PET-MAD-S 1.6 (machine-learned potential) predicts that rhombohedral CdGa4P4S [R3m] (remark: without LO-TO splitting) has a highest zone-center phonon of 383 cm-1. EAM (force field) gives cubic PtCuAl2 intermetallic [Fm-3m] (remark: without LO-TO splitting) a highest zone-center phonon of 251 cm-1. r2SCAN+D3(BJ) predicts that SiF4 [I-43m] (at 2 GPa) (remark: without LO-TO splitting) has a highest zone-center phonon of 981 cm-1. MACE-MPA-0 (machine-learned potential) predicts that tetragonal PRu2SiY [I4mm] (at the lattice parameters of YFe2SiP) (remark: without LO-TO splitting) has a highest zone-center phonon of 459 cm-1. DFT-PBEsol gives hexagonal titanium palladium sulfide TiPdS2 [P-6m2] (remark: without LO-TO splitting) a highest zone-center phonon of 490 cm-1. DFT-PBEsol predicts that Ca2RuNi2 [Immm] (remark: without LO-TO splitting) has a highest zone-center phonon of 267 cm-1. DFT-PBEsol predicts that tetragonal barium gallium oxide Ba2GaO4 [I4/mmm] (remark: without LO-TO splitting) has a highest zone-center phonon of 503 cm-1. DFT-r2SCAN gives rhombohedral ordered Sn0.125Si0.875C [R3m] (remark: without LO-TO splitting) a highest zone-center phonon of 963 cm-1. PET-OMAD-S (machine-learned potential) predicts that cubic ScRhCuAl intermetallic [F-43m] (remark: without LO-TO splitting) has a highest zone-center phonon of 290 cm-1. EAM (force field) gives Ni5Ag [P4/mmm] (remark: without LO-TO splitting) a highest zone-center phonon of 294 cm-1. DFT-PBEsol predicts that tetragonal WCu4 intermetallic [I4/mmm] (remark: without LO-TO splitting) has a highest zone-center phonon of 251 cm-1. DFT-PBEsol gives monoclinic GaPS2Se2 [C2] (remark: without LO-TO splitting) a highest zone-center phonon of 525 cm-1.